Simulation summary

rhombohedral ordered Mg0.5Zn0.5O (#160), +2% biaxial strain in the (10-10) plane, other dimensions held by DFT (PBE) => average distance from each atom to its closest neighbor 2.016 Å, shortest center-to-vertex distance in the Mg coordination polyhedron 2.006 Å, d_max from Mg to its first coordination shell 2.025 Å
SnBa5O6, ultrathin sheet, on the lattice of Pb5SnO6 by DFT (PBE) => average distance from each atom to its closest neighbor 2.317 Å, thickness t measured between outermost atomic centres 3.030 Å, ⟨d⟩ from the Ba site to its 4 NNs 2.448 Å
rhombohedral BiTe (#166), +2.25% biaxial strain in the (0001) plane, other dimensions held by DFT (PBEsol) => average distance from each atom to its closest neighbor 3.251 Å, shortest center-to-vertex distance in the Te coordination polyhedron 3.251 Å, d_max from Te to its first coordination shell 3.251 Å
GaAlAs2 (P-4m2), -4.5% biaxial strain in the (001) plane, other dimensions held by DFT (PBEsol) => average distance from each atom to its closest neighbor 2.382 Å, shortest center-to-vertex distance in the Al coordination polyhedron 2.385 Å, d_max from Al to its first coordination shell 2.387 Å
monoclinic ordered Si2.5Ge0.5N4 (#6), +1.5% uniaxial strain along [100], other dimensions held by DFT (PBEsol) => average distance from each atom to its closest neighbor 1.750 Å, shortest center-to-vertex distance in the N coordination polyhedron 1.726 Å, d_max from N to its first coordination shell 1.845 Å
orthorhombic ordered Hf0.25Zr0.75O2 (#25), +2.4% biaxial strain in the (100) plane, other dimensions held by DFT (r2SCAN) => average distance from each atom to its closest neighbor 2.068 Å, shortest center-to-vertex distance in the Hf coordination polyhedron 2.051 Å, d_max from Hf to its first coordination shell 2.070 Å
Ge4SSe2Te (Pm), -2.25% uniaxial strain along [010], other dimensions held by rev-vdW-DF2 => average distance from each atom to its closest neighbor 2.559 Å, shortest center-to-vertex distance in the S coordination polyhedron 2.442 Å, d_max from S to its first coordination shell 2.502 Å
hexagonal BiY2P3 (#187), on the lattice of Y2TlP3 by DFT (PBEsol) => average distance from each atom to its closest neighbor 2.798 Å, ⟨d⟩ from the Bi site to its 6 NNs 2.893 Å
Ti2VMoSi8 (C222), +2.25% shear strain between [100] and [001] by DFT (PBE) => average distance from each atom to its closest neighbor 2.509 Å, shortest center-to-vertex distance in the V coordination polyhedron 2.527 Å, d_max from V to its first coordination shell 2.754 Å
trigonal TaSiCSn (#156), on the lattice of GeSiCSn by DFT (PBE) => average distance from each atom to its closest neighbor 2.379 Å, mean distance between the Ta site and its first-shell neighbors 3.088 Å
rhombohedral In2AuPtGe2 (#166), on the lattice of PtAuHg2Ge2 by DFT (PBE) => average distance from each atom to its closest neighbor 2.732 Å, ⟨d⟩ from the In site to its 7 NNs 2.960 Å
Ti2CN (Cmmm), +3% shear strain between [100] and [010] by DFT (r2SCAN) => average distance from each atom to its closest neighbor 2.108 Å, shortest center-to-vertex distance in the Ti coordination polyhedron 2.091 Å, d_max from Ti to its first coordination shell 2.212 Å
orthorhombic ordered W0.5Mo0.5 (#65), -3.6% biaxial strain in the (001) plane, other dimensions held by DFT (PBE) => average distance from each atom to its closest neighbor 2.655 Å, shortest center-to-vertex distance in the Mo coordination polyhedron 2.655 Å, d_max from Mo to its first coordination shell 2.711 Å
monoclinic Al2ZnNiZr2 (#12), -3% biaxial strain in the (001) plane, other dimensions held by DFT (PBEsol) => average distance from each atom to its closest neighbor 2.500 Å, shortest center-to-vertex distance in the Zr coordination polyhedron 2.733 Å, d_max from Zr to its first coordination shell 3.355 Å
GeSi2O6 (C2), +2.4% uniaxial strain along [100], other dimensions held by DFT (PBEsol) => average distance from each atom to its closest neighbor 1.639 Å, shortest center-to-vertex distance in the O coordination polyhedron 1.623 Å, d_max from O to its first coordination shell 1.746 Å
FeOF (Pmn21), -3.6% biaxial strain in the (001) plane, other dimensions held by DFT (r2SCAN) => average distance from each atom to its closest neighbor 1.896 Å, shortest center-to-vertex distance in the O coordination polyhedron 1.819 Å, d_max from O to its first coordination shell 1.874 Å
scheelite-type NaO4I, +3% biaxial strain in the (001) plane, other dimensions held by DFT (PBE) => average distance from each atom to its closest neighbor 1.949 Å, shortest center-to-vertex distance in the Na coordination polyhedron 2.675 Å, d_max from Na to its first coordination shell 2.703 Å
orthorhombic NiZrSi2 (#26), +1.5% biaxial strain in the (100) plane, other dimensions held by DFT (r2SCAN) => average distance from each atom to its closest neighbor 2.465 Å, shortest center-to-vertex distance in the Zr coordination polyhedron 2.767 Å, d_max from Zr to its first coordination shell 3.138 Å
monoclinic ordered AlAs0.5P0.5 (#11), on the lattice of Ga2AsP by DFT (PBE) => average distance from each atom to its closest neighbor 2.386 Å, ⟨d⟩ from the Al site to its 4 NNs 2.474 Å
TaWSe2Te2 (P-6m2), -3% uniaxial strain along [1-100], other dimensions held by rev-vdW-DF2 => average distance from each atom to its closest neighbor 2.652 Å, shortest center-to-vertex distance in the Se coordination polyhedron 2.590 Å, d_max from Se to its first coordination shell 2.609 Å
monoclinic ordered Hf0.25Ti0.75N (#12), +2.4% biaxial strain in the (100) plane, other dimensions held by DFT (PBEsol) => average distance from each atom to its closest neighbor 2.125 Å, shortest center-to-vertex distance in the Hf coordination polyhedron 2.183 Å, d_max from Hf to its first coordination shell 2.306 Å
MgMnAs2 (R3m), on the lattice of MgIrAs2 by DFT (PBE) => average distance from each atom to its closest neighbor 2.404 Å, ⟨d⟩ from the Mn site to its 4 NNs 2.384 Å
orthorhombic VTaO5 (#31), on the lattice of TaNbO5 by DFT (PBEsol) => average distance from each atom to its closest neighbor 1.819 Å, ⟨d⟩ from the V site to its 6 NNs 1.985 Å
cubic VKRb2F6 (#225), -3.6% uniaxial strain along [111], other dimensions held by DFT (PBEsol) => average distance from each atom to its closest neighbor 2.196 Å, shortest center-to-vertex distance in the Rb coordination polyhedron 3.015 Å, d_max from Rb to its first coordination shell 3.139 Å
HfZr3Si3Ge (Pm), on the lattice of HfTi3Si3Ge by DFT (PBE) => average distance from each atom to its closest neighbor 2.524 Å, ⟨d⟩ from the Zr site to its 7 NNs 2.684 Å
YGa2N3 (P-3m1), on the lattice of YSc2N3 by DFT (PBE) => average distance from each atom to its closest neighbor 2.302 Å, ⟨d⟩ from the Ga site to its 6 NNs 2.287 Å
VNbMo2O10 (P4mm), +3.6% shear strain between [001] and [100] by DFT (PBE) => average distance from each atom to its closest neighbor 1.762 Å, shortest center-to-vertex distance in the Mo coordination polyhedron 1.782 Å, d_max from Mo to its first coordination shell 1.801 Å
Mo3WSSe7, ultrathin sheet, +2% biaxial strain in its plane by DFT (r2SCAN) => average distance from each atom to its closest neighbor 2.513 Å, thickness t measured between outermost atomic centres 3.357 Å, shortest center-to-vertex distance in the Se coordination polyhedron 2.542 Å, d_max from Se to its first coordination shell 2.563 Å
rhombohedral ordered PbS0.5Se0.5 (#166), +1.5% biaxial strain in the (0001) plane, other dimensions held by DFT (PBE) => average distance from each atom to its closest neighbor 3.068 Å, shortest center-to-vertex distance in the Se coordination polyhedron 3.126 Å, d_max from Se to its first coordination shell 3.126 Å
trigonal GaB3N2As2 (#156), on the lattice of GaB3N2P2 by rev-vdW-DF2 => average distance from each atom to its closest neighbor 1.823 Å, ⟨d⟩ from the As site to its 3 NNs 1.865 Å
stannite Cu2MnSnS4 (I-42m), +3% biaxial strain in the (110) plane, other dimensions held by DFT (PBEsol) => average distance from each atom to its closest neighbor 2.350 Å, shortest center-to-vertex distance in the S coordination polyhedron 2.316 Å, d_max from S to its first coordination shell 2.492 Å
LaSc2S4Br (P4/mmm), +4.5% shear strain between [001] and [100] by DFT (PBEsol) => average distance from each atom to its closest neighbor 2.551 Å, shortest center-to-vertex distance in the Br coordination polyhedron 2.582 Å, d_max from Br to its first coordination shell 2.582 Å